Computed values

monoclinic Ca$_{2}$Pd$_{2}$Al [#15]; DFT-r2SCAN; RMS atomic displacement (Ca, a axis, 298 K) 0.103 Å; rms vibrational amplitude of Ca in the b direction at 298 K 0.101 Å; rms thermal displacement of Ca atoms parallel to c at 298 K 0.108 Å; RMS atomic displacement (Pd, a axis, 298 K) 0.093 Å; rms vibrational amplitude of Pd in the b direction at 298 K 0.100 Å; rms thermal displacement of Pd atoms parallel to c at 298 K 0.094 Å
Li3CrO4 [P212121]; r2SCAN+U; RMS atomic displacement (O, a axis, 298 K) 0.105 Å; rms vibrational amplitude of O in the b direction at 298 K 0.096 Å; rms thermal displacement of O atoms parallel to c at 298 K 0.097 Å
orthorhombic BaDy$_{2}$MnO$_{5}$ [#62]; r2SCAN+U; RMS atomic displacement (Mn, a axis, 298 K) 0.073 Å; rms vibrational amplitude of Mn in the b direction at 298 K 0.070 Å; rms thermal displacement of Mn atoms parallel to c at 298 K 0.066 Å; RMS atomic displacement (O, a axis, 298 K) 0.084 Å; rms vibrational amplitude of O in the b direction at 298 K 0.087 Å; rms thermal displacement of O atoms parallel to c at 298 K 0.089 Å
orthorhombic MgAl$_{2}$S$_{4}$ [#62]; DFT-r2SCAN; RMS atomic displacement (Mg, a axis, 298 K) 0.094 Å; rms vibrational amplitude of Mg in the b direction at 298 K 0.104 Å; rms thermal displacement of Mg atoms parallel to c at 298 K 0.099 Å; RMS atomic displacement (Al, a axis, 298 K) 0.094 Å; rms vibrational amplitude of Al in the b direction at 298 K 0.087 Å; rms thermal displacement of Al atoms parallel to c at 298 K 0.081 Å
rhombohedral Cs$_{2}$NaGaF$_{6}$ [#166]; DFT-r2SCAN; rms thermal displacement of F atoms parallel to c at 298 K 0.128 Å; rms thermal displacement of F atoms normal to the c axis at 298 K 0.128 Å
orthorhombic Y$_{2}$BiIrO$_{8}$ [#65]; DFT-r2SCAN; RMS atomic displacement (Ir, a axis, 298 K) 0.057 Å; rms vibrational amplitude of Ir in the b direction at 298 K 0.056 Å; rms thermal displacement of Ir atoms parallel to c at 298 K 0.049 Å; RMS atomic displacement (O, a axis, 298 K) 0.089 Å; rms vibrational amplitude of O in the b direction at 298 K 0.100 Å; rms thermal displacement of O atoms parallel to c at 298 K 0.077 Å
trigonal LaCrSeO$_{6}$ [#163]; r2SCAN+U; rms thermal displacement of O atoms parallel to c at 298 K 0.088 Å; rms thermal displacement of O atoms normal to the c axis at 298 K 0.083 Å
Zn2Mn(PO4)2 [P21/c]; r2SCAN+U; RMS atomic displacement (P, a axis, 298 K) 0.075 Å; rms vibrational amplitude of P in the b direction at 298 K 0.080 Å; rms thermal displacement of P atoms parallel to c at 298 K 0.085 Å; RMS atomic displacement (O, a axis, 298 K) 0.106 Å; rms vibrational amplitude of O in the b direction at 298 K 0.102 Å; rms thermal displacement of O atoms parallel to c at 298 K 0.108 Å
orthorhombic SrCaMgAsP [#36]; r2SCAN+rVV10; RMS atomic displacement (P, a axis, 298 K) 0.080 Å; rms vibrational amplitude of P in the b direction at 298 K 0.092 Å; rms thermal displacement of P atoms parallel to c at 298 K 0.121 Å
Ca4AsNSe [I4mm, #107]; DFT-r2SCAN; rms thermal displacement of Se atoms parallel to c at 298 K 0.085 Å; rms thermal displacement of Se atoms normal to the c axis at 298 K 0.115 Å
rhombohedral SrNi(SO$_{4}$)$_{2}$ [#148]; r2SCAN+U; rms thermal displacement of Sr atoms parallel to c at 298 K 0.117 Å; rms thermal displacement of Sr atoms normal to the c axis at 298 K 0.096 Å; rms thermal displacement of Ni atoms parallel to c at 298 K 0.082 Å; rms thermal displacement of Ni atoms normal to the c axis at 298 K 0.074 Å; rms thermal displacement of S atoms parallel to c at 298 K 0.079 Å; rms thermal displacement of S atoms normal to the c axis at 298 K 0.069 Å
tetragonal CrSnIrO$_{6}$ [#102]; r2SCAN+U; rms thermal displacement of Cr atoms parallel to c at 298 K 0.049 Å; rms thermal displacement of Cr atoms normal to the c axis at 298 K 0.054 Å; rms thermal displacement of Sn atoms parallel to c at 298 K 0.048 Å; rms thermal displacement of Sn atoms normal to the c axis at 298 K 0.055 Å; rms thermal displacement of Ir atoms parallel to c at 298 K 0.042 Å; rms thermal displacement of Ir atoms normal to the c axis at 298 K 0.046 Å
Ba7Sn(BO3)6 [R-3]; DFT-r2SCAN; rms thermal displacement of O atoms parallel to c at 298 K 0.101 Å; rms thermal displacement of O atoms normal to the c axis at 298 K 0.110 Å
Zn2AlAsO6 [C2/c]; DFT-r2SCAN; RMS atomic displacement (As, a axis, 298 K) 0.062 Å; rms vibrational amplitude of As in the b direction at 298 K 0.057 Å; rms thermal displacement of As atoms parallel to c at 298 K 0.053 Å; RMS atomic displacement (O, a axis, 298 K) 0.079 Å; rms vibrational amplitude of O in the b direction at 298 K 0.072 Å; rms thermal displacement of O atoms parallel to c at 298 K 0.069 Å
monoclinic K$_{3}$GdV$_{2}$O$_{8}$ [#11]; DFT-r2SCAN; RMS atomic displacement (K, a axis, 298 K) 0.114 Å; rms vibrational amplitude of K in the b direction at 298 K 0.158 Å; rms thermal displacement of K atoms parallel to c at 298 K 0.132 Å; RMS atomic displacement (Gd, a axis, 298 K) 0.095 Å; rms vibrational amplitude of Gd in the b direction at 298 K 0.089 Å; rms thermal displacement of Gd atoms parallel to c at 298 K 0.083 Å
Ni$_{2}$GaO$_{2}$(BO$_{3}$) ludwigite; r2SCAN+U; RMS atomic displacement (B, a axis, 298 K) 0.062 Å; rms vibrational amplitude of B in the b direction at 298 K 0.060 Å; rms thermal displacement of B atoms parallel to c at 298 K 0.068 Å; RMS atomic displacement (O, a axis, 298 K) 0.065 Å; rms vibrational amplitude of O in the b direction at 298 K 0.064 Å; rms thermal displacement of O atoms parallel to c at 298 K 0.075 Å
orthorhombic LaHf$_{2}$F$_{11}$ [#72]; DFT-r2SCAN; RMS atomic displacement (F, a axis, 298 K) 0.121 Å; rms vibrational amplitude of F in the b direction at 298 K 0.136 Å; rms thermal displacement of F atoms parallel to c at 298 K 0.160 Å
trigonal GeSb$_{4}$Te$_{6}$S [#164]; r2SCAN+rVV10; rms thermal displacement of S atoms parallel to c at 298 K 0.128 Å; rms thermal displacement of S atoms normal to the c axis at 298 K 0.147 Å
Ni4HoP2 [P42/mnm, #136]; DFT-r2SCAN; rms thermal displacement of Ho atoms parallel to c at 298 K 0.062 Å; rms thermal displacement of Ho atoms normal to the c axis at 298 K 0.064 Å; rms thermal displacement of Ni atoms parallel to c at 298 K 0.072 Å; rms thermal displacement of Ni atoms normal to the c axis at 298 K 0.073 Å; rms thermal displacement of P atoms parallel to c at 298 K 0.061 Å; rms thermal displacement of P atoms normal to the c axis at 298 K 0.068 Å
monoclinic Sm$_{2}$SCl$_{4}$ [#15]; DFT-r2SCAN; RMS atomic displacement (Sm, a axis, 298 K) 0.102 Å; rms vibrational amplitude of Sm in the b direction at 298 K 0.097 Å; rms thermal displacement of Sm atoms parallel to c at 298 K 0.088 Å; RMS atomic displacement (S, a axis, 298 K) 0.096 Å; rms vibrational amplitude of S in the b direction at 298 K 0.098 Å; rms thermal displacement of S atoms parallel to c at 298 K 0.088 Å
monoclinic Ba$_{2}$SrCaSe$_{4}$ [#10]; r2SCAN+rVV10; RMS atomic displacement (Ca, a axis, 298 K) 0.108 Å; rms vibrational amplitude of Ca in the b direction at 298 K 0.109 Å; rms thermal displacement of Ca atoms parallel to c at 298 K 0.104 Å; RMS atomic displacement (Se, a axis, 298 K) 0.101 Å; rms vibrational amplitude of Se in the b direction at 298 K 0.100 Å; rms thermal displacement of Se atoms parallel to c at 298 K 0.101 Å
β-Rb$_{2}$C$_{2}$O$_{4}$; DFT-r2SCAN; RMS atomic displacement (Rb, a axis, 298 K) 0.140 Å; rms vibrational amplitude of Rb in the b direction at 298 K 0.140 Å; rms thermal displacement of Rb atoms parallel to c at 298 K 0.146 Å; RMS atomic displacement (C, a axis, 298 K) 0.114 Å; rms vibrational amplitude of C in the b direction at 298 K 0.114 Å; rms thermal displacement of C atoms parallel to c at 298 K 0.130 Å
monoclinic Cu$_{2}$HfTe$_{2}$Se [#12]; DFT-r2SCAN; RMS atomic displacement (Cu, a axis, 298 K) 0.118 Å; rms vibrational amplitude of Cu in the b direction at 298 K 0.118 Å; rms thermal displacement of Cu atoms parallel to c at 298 K 0.111 Å; RMS atomic displacement (Hf, a axis, 298 K) 0.085 Å; rms vibrational amplitude of Hf in the b direction at 298 K 0.090 Å; rms thermal displacement of Hf atoms parallel to c at 298 K 0.087 Å
orthorhombic BaLaAgS$_{3}$ [#62]; r2SCAN+rVV10; RMS atomic displacement (Ag, a axis, 298 K) 0.107 Å; rms vibrational amplitude of Ag in the b direction at 298 K 0.115 Å; rms thermal displacement of Ag atoms parallel to c at 298 K 0.121 Å; RMS atomic displacement (Ba, a axis, 298 K) 0.140 Å; rms vibrational amplitude of Ba in the b direction at 298 K 0.091 Å; rms thermal displacement of Ba atoms parallel to c at 298 K 0.098 Å
hexagonal Ca$_{5}$(PO$_{4}$)$_{3}$Br [#176]; DFT-r2SCAN; rms thermal displacement of Br atoms parallel to c at 298 K 0.116 Å; rms thermal displacement of Br atoms normal to the c axis at 298 K 0.107 Å
tetragonal Hg$_{2}$SiTe$_{4}$ [#82]; r2SCAN+rVV10; rms thermal displacement of Hg atoms parallel to c at 298 K 0.172 Å; rms thermal displacement of Hg atoms normal to the c axis at 298 K 0.154 Å; rms thermal displacement of Si atoms parallel to c at 298 K 0.114 Å; rms thermal displacement of Si atoms normal to the c axis at 298 K 0.111 Å; rms thermal displacement of Te atoms parallel to c at 298 K 0.124 Å; rms thermal displacement of Te atoms normal to the c axis at 298 K 0.121 Å
CaIrO3 [Cmcm]; DFT-r2SCAN; RMS atomic displacement (Ca, a axis, 298 K) 0.068 Å; rms vibrational amplitude of Ca in the b direction at 298 K 0.075 Å; rms thermal displacement of Ca atoms parallel to c at 298 K 0.083 Å; RMS atomic displacement (Ir, a axis, 298 K) 0.047 Å; rms vibrational amplitude of Ir in the b direction at 298 K 0.054 Å; rms thermal displacement of Ir atoms parallel to c at 298 K 0.051 Å
BaTeSe [Cc]; r2SCAN+rVV10; RMS atomic displacement (Ba, a axis, 298 K) 0.145 Å; rms vibrational amplitude of Ba in the b direction at 298 K 0.137 Å; rms thermal displacement of Ba atoms parallel to c at 298 K 0.131 Å; RMS atomic displacement (Te, a axis, 298 K) 0.149 Å; rms vibrational amplitude of Te in the b direction at 298 K 0.136 Å; rms thermal displacement of Te atoms parallel to c at 298 K 0.145 Å
monoclinic CoP$_{2}$O$_{6}$ [#15]; r2SCAN+U; RMS atomic displacement (Co, a axis, 298 K) 0.083 Å; rms vibrational amplitude of Co in the b direction at 298 K 0.077 Å; rms thermal displacement of Co atoms parallel to c at 298 K 0.084 Å; RMS atomic displacement (P, a axis, 298 K) 0.078 Å; rms vibrational amplitude of P in the b direction at 298 K 0.073 Å; rms thermal displacement of P atoms parallel to c at 298 K 0.083 Å
orthorhombic BaAg$_{2}$Se$_{2}$ [#62]; r2SCAN+rVV10; RMS atomic displacement (Se, a axis, 298 K) 0.132 Å; rms vibrational amplitude of Se in the b direction at 298 K 0.124 Å; rms thermal displacement of Se atoms parallel to c at 298 K 0.109 Å
monoclinic RbCr$_{5}$S$_{8}$ [#12]; DFT-r2SCAN; RMS atomic displacement (Rb, a axis, 298 K) 0.214 Å; rms vibrational amplitude of Rb in the b direction at 298 K 0.121 Å; rms thermal displacement of Rb atoms parallel to c at 298 K 0.167 Å; RMS atomic displacement (Cr, a axis, 298 K) 0.076 Å; rms vibrational amplitude of Cr in the b direction at 298 K 0.071 Å; rms thermal displacement of Cr atoms parallel to c at 298 K 0.079 Å
monoclinic AlTe [#12]; r2SCAN+rVV10; RMS atomic displacement (Al, a axis, 298 K) 0.137 Å; rms vibrational amplitude of Al in the b direction at 298 K 0.122 Å; rms thermal displacement of Al atoms parallel to c at 298 K 0.131 Å; RMS atomic displacement (Te, a axis, 298 K) 0.138 Å; rms vibrational amplitude of Te in the b direction at 298 K 0.113 Å; rms thermal displacement of Te atoms parallel to c at 298 K 0.128 Å